Q: What does SG4 give for Sb3TeSe [P2/m]?
A: The formation enthalpy is -0.09 eV per atom.